Computed values

crystal & space group & case & method & remark & effective mass of electrons [mₑ] \\
\hline
PbHfSr$_2$O$_6$ & R3, No. 146 & - & PBEsol & - & 0.50 \\
C$_{10}$H$_{15}$N$_3$S$_8$ & P1, No. 1 & - & rVV10 & doubtful & 3.07 \\
PbH$_3$Br & Cmc2$_1$, No. 36 & - & r2SCAN+D3(BJ) & - & 0.37 \\
Cs$_2$H$_2$SSe & P-1, No. 2 & at 1.5 GPa & r2SCAN+D4 & - & 0.47 \\
SnC & P63mc & +1.6% uniaxial strain along [11-20], other dimensions held & TPSS & - & 0.06 \\
Sr$_2$GeO$_2$Te$_2$ & C2/m, No. 12 & - & PBEsol & doubtful & 1.45 \\
PbGe$_2$Br$_6$ & C2/m, No. 12 & - & GLLB-SC & doubtful: the cells may differ in a second way, such as a distortion that only some of them made, so their differences needn't come from the stated change & 1.09 \\
SnZrSr$_2$O$_6$ & Fm-3m, No. 225 & - & mTASK & - & 0.42 \\
TlRhNbLi & F-43m, No. 216 & - & EV93 & - & 0.36 \\
C$_6$H$_8$In$_2$O$_4$ & P-1, No. 2 & - & r2SCAN+D3(BJ) & - & 0.72 \\
C$_2$H$_6$S$_2$ & P2$_1$2$_1$2$_1$, No. 19 & +1.5% shear strain between [100] and [010] & r2SCAN+D3(BJ) & - & 1.39 \\
MgVI4 & P2/m & - & r2SCAN+D3(BJ) & doubtful & 1.25 \\